DFT results

## amorphous In-Ga-Zn oxide (In:Ga:Zn = 5:1:6), O atom (bonded to 4 Zn; 3.14 Å from the defect) at interstitial H (charge -1; as a hydroxyl; nearest metals In at 2.7 Å, Zn at 2.7 Å, Ga at 2.8 Å, Zn at 2.8 Å and Zn at 3.3 Å)
HSE06 on r2SCAN geometries results
remark: such values missed their lab check; a learned potential made the glass; it may ionize in a larger cell; metals trap two of the electrons, and in HSE06 such forms are almost never as stable as charge +1
¹⁷O C_Q: 3.25 MHz

## amorphous In-Zn oxide (In:Zn = 1:1), O atom (bonded to 3 In and 1 Zn; 3.27 Å from the defect) at an O vacancy with one H 3.4 Å away (charge -1; as H on metal; the missing O was bonded to 3 In and 1 Zn; the metals nearest to the vacant site are Zn at 1.6 Å, In at 1.9 Å, In at 1.9 Å, In at 2.8 Å and In at 3.4 Å)
DFT (r2SCAN) results
remark: such values missed their lab check; a learned potential made the glass; it may ionize in a larger cell; metals trap two of the electrons, and in HSE06 such forms are almost never as stable as charge +1
¹⁷O C_Q: 2.80 MHz
EFG asymmetry parameter η: 0.40

## amorphous Ga-Zn-O with Ga:Zn = 2:1, O atom (bonded to 2 Ga and 1 Zn; to 2 Ga without the defect; 3.61 Å from the defect) at an O vacancy (charge 0; the missing O was bonded to 2 Ga and 1 Zn; nearest metals Ga at 1.5 Å, Ga at 1.6 Å, Zn at 3.3 Å, Ga at 3.3 Å and Ga at 3.5 Å)
LAK on r2SCAN geometries results
remark: such values missed their lab check; a learned potential made the glass
¹⁷O C_Q: 5.79 MHz

## amorphous In-Ga-Zn oxide (In:Ga:Zn = 2:3:1), O atom (bonded to 1 In, 1 Ga and 1 Zn; 2.69 Å from the defect) at interstitial H (charge -1; as a hydroxyl; nearest metals Zn at 2.4 Å, In at 2.5 Å, In at 2.5 Å, Ga at 2.7 Å and Ga at 2.7 Å)
LAK on r2SCAN geometries results
remark: such values missed their lab check; a learned potential made the glass; metals trap two of the electrons, and in HSE06 such forms are almost never as stable as charge +1
¹⁷O C_Q: 3.18 MHz

## amorphous Ga-Zn-O with Ga:Zn = 5:1, O atom (bonded to 3 Ga; 3.78 Å from the defect) at an O vacancy (charge +2; the missing O was bonded to 3 Ga; nearest metals Ga at 2.3 Å, Ga at 2.3 Å, Ga at 2.9 Å, Ga at 3.0 Å and Zn at 3.3 Å)
LAK on r2SCAN geometries results
remark: such values missed their lab check; a learned potential made the glass; includes a lasting rearrangement of the glass
¹⁷O C_Q: 5.08 MHz

## a-InGaZnO (In:Ga:Zn = 1:1:4), O atom (bonded to 1 In and 2 Zn; 3.32 Å from the defect) at an O vacancy holding one H (charge -1; as H on metal; the missing O was bonded to 1 In and 2 Zn; nearest metals Zn at 1.6 Å, Zn at 1.8 Å, In at 1.8 Å, In at 2.8 Å and Zn at 2.8 Å)
HSE06 on r2SCAN geometries results
remark: such values missed their lab check; a learned potential made the glass; metals trap two of the electrons, and in HSE06 such forms are almost never as stable as charge +1; the sign means little, as η is near 1
¹⁷O C_Q: -4.01 MHz

## amorphous In-Ga oxide (In:Ga = 1:2), O atom (bonded to 3 Ga; 3.67 Å from the defect) at an O vacancy holding one H (charge +1; as H on metal; the missing O was bonded to 1 In and 3 Ga; nearest metals Ga at 1.9 Å, Ga at 1.9 Å, Ga at 2.2 Å, In at 2.3 Å and Ga at 3.4 Å)
DFT (r2SCAN) results
remark: such values missed their lab check; a learned potential made the glass
¹⁷O C_Q: 4.44 MHz
EFG asymmetry parameter η: 0.57

## a-InGaZnO (In:Ga:Zn = 2:1:3), O atom (bonded to 2 In and 2 Zn; 3.72 Å from the defect) at interstitial H (charge -1; as a hydroxyl; nearest metals Ga at 2.3 Å, In at 2.7 Å, Zn at 2.7 Å, In at 2.9 Å and In at 3.0 Å)
HSE06 on r2SCAN geometries results
remark: such values missed their lab check; a learned potential made the glass; the structure isn't a minimum in HSE06; it may ionize in a larger cell; metals trap two of the electrons, and in HSE06 such forms are almost never as stable as charge +1; the sign means little, as η is near 1
¹⁷O C_Q: 1.66 MHz

## amorphous In-Ga-O with In:Ga = 1:1, O atom (bonded to 3 Ga at 1.89 to 1.92 Å), pristine structure from quench run 7
LAK on r2SCAN geometries results
remark: such values missed their lab check; a learned potential made the glass
¹⁷O C_Q: 5.94 MHz

## amorphous Ga-Zn-O with Ga:Zn = 1:1, O atom (bonded to 2 Ga and 1 Zn; 3.13 Å from the defect) at an O vacancy holding one H (charge -1; as H on metal; the missing O was bonded to 2 Ga and 1 Zn; nearest metals Zn at 1.7 Å, Ga at 1.7 Å, Ga at 2.1 Å, Zn at 3.4 Å and Ga at 3.5 Å)
DFT (r2SCAN) results
remark: such values missed their lab check; a learned potential made the glass; metals trap two of the electrons
¹⁷O C_Q: 5.49 MHz
EFG asymmetry parameter η: 0.63

## a-InGaZnO (In:Ga:Zn = 1:2:1), O atom (bonded to 1 Ga and 3 Zn at 1.92 to 2.01 Å), pristine structure from quench run 5
r2SCAN with semicore states results
remark: such values missed their lab check; a learned potential made the glass
¹⁷O C_Q: 2.31 MHz

## a-InGaZnO (In:Ga:Zn = 10:1:1), O atom (bonded to 4 In; 3.78 Å from the defect) at interstitial H (charge -1; as a hydroxyl; nearest metals In at 2.6 Å, In at 2.6 Å, In at 2.8 Å, In at 2.9 Å and Zn at 2.9 Å)
LAK on r2SCAN geometries results
remark: such values missed their lab check; a learned potential made the glass; metals trap two of the electrons, and in HSE06 such forms are almost never as stable as charge +1; includes a lasting rearrangement of the glass
¹⁷O C_Q: -1.91 MHz

## a-InGaZnO (In:Ga:Zn = 1:3:2), O atom (bonded to 2 Ga and 1 Zn; 2.69 Å from the defect) at an O vacancy holding one H (charge +1; as H on metal; the missing O was bonded to 2 Ga and 2 Zn; nearest metals Zn at 1.7 Å, Ga at 1.9 Å, Ga at 2.3 Å, Zn at 2.4 Å and Ga at 3.4 Å)
LAK on r2SCAN geometries results
remark: such values missed their lab check; a learned potential made the glass
¹⁷O C_Q: 4.09 MHz

## amorphous In2O3, O atom (of a hydroxyl; neighbours In at 2.10 Å (which has 6 O), In at 2.27 Å (6 O), In at 2.48 Å (7 O); H at 0.973 Å; 0.97 Å from the defect) at interstitial H (charge +1; as a hydroxyl; nearest metals In at 2.4 Å, In at 2.4 Å, In at 2.5 Å, In at 2.7 Å and In at 3.5 Å)
HSE06 on r2SCAN geometries results
remark: such values missed their lab check; a learned potential made the glass; the structure isn't a minimum in HSE06
¹⁷O C_Q: -5.65 MHz
EFG asymmetry parameter η: 0.68

## amorphous In-Ga-O with In:Ga = 1:5, O atom (bonded to 1 In and 2 Ga at 1.86 to 2.06 Å), pristine structure from quench run 3
r2SCAN with semicore states results
remark: such values missed their lab check; a learned potential made the glass
¹⁷O C_Q: 4.72 MHz

## a-InGaZnO (In:Ga:Zn = 1:4:1), O atom (bonded to 3 Ga; 2.98 Å from the defect) at an O vacancy (charge 0; the missing O was bonded to 3 Ga; nearest metals Ga at 1.5 Å, Ga at 1.7 Å, Ga at 2.5 Å, Ga at 3.3 Å and Ga at 3.5 Å)
DFT (r2SCAN) results
remark: such values missed their lab check; a learned potential made the glass
¹⁷O C_Q: 4.73 MHz
EFG asymmetry parameter η: 0.45

## a-InGaZnO (In:Ga:Zn = 3:1:1), O atom (bonded to 1 In, 2 Ga and 1 Zn; 2.77 Å from the defect) at interstitial H (charge -1; as H on metal; nearest metals Zn at 1.6 Å, In at 2.0 Å, In at 2.7 Å, Ga at 3.1 Å and In at 3.4 Å)
HSE06 on r2SCAN geometries results
remark: such values missed their lab check; a learned potential made the glass; usually not the lowest form at this charge
¹⁷O C_Q: 3.03 MHz

## amorphous In-Zn-O with In:Zn = 1:5, O atom (bonded to 2 In and 1 Zn at 1.86 to 2.17 Å), pristine structure from quench run 6
r2SCAN with semicore states results
remark: such values missed their lab check; a learned potential made the glass
¹⁷O C_Q: 4.85 MHz

## amorphous In-Ga oxide (In:Ga = 3:1), O atom (bonded to 3 In and 1 Ga; 2.27 Å from the defect) at interstitial H (charge -1; as a hydroxyl; nearest metals In at 2.4 Å, Ga at 2.6 Å, In at 2.6 Å, In at 2.7 Å and In at 2.8 Å)
LAK on r2SCAN geometries results
remark: such values missed their lab check; a learned potential made the glass; it may ionize in a larger cell; metals trap two of the electrons, and in HSE06 such forms are almost never as stable as charge +1
¹⁷O C_Q: -3.00 MHz

## a-InGaZnO (In:Ga:Zn = 4:1:1), O atom (bonded to 2 In, 1 Ga and 1 Zn at 1.94 to 2.30 Å), pristine structure from quench run 7
r2SCAN with semicore states results
remark: such values missed their lab check; a learned potential made the glass
¹⁷O C_Q: 2.92 MHz

## a-InGaZnO (In:Ga:Zn = 3:1:2), O atom (bonded to 1 In and 2 Ga; 3.95 Å from the defect) at an O vacancy holding one H (charge -1; as H on metal; the missing O was bonded to 1 In and 2 Zn; nearest metals Zn at 1.8 Å, Zn at 2.0 Å, In at 2.1 Å, In at 3.3 Å and Ga at 3.4 Å)
LAK on r2SCAN geometries results
remark: such values missed their lab check; a learned potential made the glass; it may ionize in a larger cell; metals trap two of the electrons, and in HSE06 such forms are almost never as stable as charge +1
¹⁷O C_Q: 4.79 MHz

## underdense amorphous InGaZnO4 of density 5.24 g/cm³, O atom (bonded to 2 Ga and 1 Zn; 2.77 Å from the defect) at an O vacancy (charge +2; the missing O was bonded to 1 In, 1 Ga and 1 Zn; nearest metals Zn at 1.8 Å, In at 2.3 Å, Ga at 2.5 Å, Ga at 3.5 Å and In at 4.0 Å)
LAK on r2SCAN geometries results
remark: such values missed their lab check; a learned potential made the glass; includes a lasting rearrangement of the glass
¹⁷O C_Q: 4.71 MHz

## amorphous In-Ga-O with In:Ga = 2:1, O atom (bonded to 2 In and 1 Ga; 3.56 Å from the defect) at an O vacancy holding one H (charge +1; as H on metal; the missing O was bonded to 3 In and 1 Ga; nearest metals In at 2.2 Å, In at 2.2 Å, In at 2.2 Å, Ga at 2.3 Å and Ga at 4.0 Å)
DFT (r2SCAN) results
remark: such values missed their lab check; a learned potential made the glass
¹⁷O C_Q: 4.96 MHz
EFG asymmetry parameter η: 0.70

## a-InGaZnO (In:Ga:Zn = 1:3:6), O atom (bonded to 1 In, 1 Ga and 1 Zn; 3.84 Å from the defect) at an O vacancy (charge 0; the missing O was bonded to 1 Ga and 3 Zn; nearest metals Zn at 1.4 Å, Ga at 1.6 Å, Zn at 2.4 Å, Zn at 2.6 Å and Zn at 3.3 Å)
HSE06 on r2SCAN geometries results
remark: such values missed their lab check; a learned potential made the glass; includes a lasting rearrangement of the glass
¹⁷O C_Q: 3.81 MHz

## amorphous In-Zn oxide (In:Zn = 2:1), O atom (bonded to 2 In and 1 Zn at 1.95 to 2.09 Å), defect-free, quenched sample 5
LAK on r2SCAN geometries results
remark: such values missed their lab check; a learned potential made the glass
¹⁷O C_Q: 4.53 MHz

## amorphous In-Zn-O with In:Zn = 5:1, O atom (bonded to 4 In; 3.94 Å from the defect) at an O vacancy (charge 0; the missing O was bonded to 3 In; nearest metals In at 1.8 Å, In at 1.9 Å, In at 2.2 Å, Zn at 3.4 Å and Zn at 3.5 Å)
HSE06 on r2SCAN geometries results
remark: such values missed their lab check; a learned potential made the glass; it may ionize in a larger cell; includes a lasting rearrangement of the glass
¹⁷O C_Q: -3.07 MHz

## Ga2O3 with an amorphous structure, O atom (bonded to 3 Ga; 2.63 Å from the defect) at interstitial H (charge -1; as H on metal; nearest metals Ga at 1.6 Å, Ga at 2.3 Å, Ga at 3.0 Å, Ga at 3.1 Å and Ga at 3.2 Å)
HSE06 on r2SCAN geometries results
remark: such values missed their lab check; a learned potential made the glass; usually not the lowest form at this charge
¹⁷O C_Q: -3.56 MHz

## amorphous Ga-Zn-O with Ga:Zn = 1:2, O atom (bonded to 4 Zn; 3.06 Å from the defect) at interstitial H (charge -1; as H on metal; nearest metals Zn at 1.6 Å, Zn at 1.7 Å, Zn at 2.9 Å, Zn at 3.1 Å and Ga at 3.2 Å)
LAK on r2SCAN geometries results
remark: such values missed their lab check; a learned potential made the glass; usually not the lowest form at this charge; the sign means little, as η is near 1
¹⁷O C_Q: 2.51 MHz

## amorphous In-Zn-O with In:Zn = 1:3, O atom (bonded to 1 In and 3 Zn at 1.94 to 2.11 Å), pristine structure from quench run 5
r2SCAN with semicore states results
remark: such values missed their lab check; a learned potential made the glass
¹⁷O C_Q: 0.66 MHz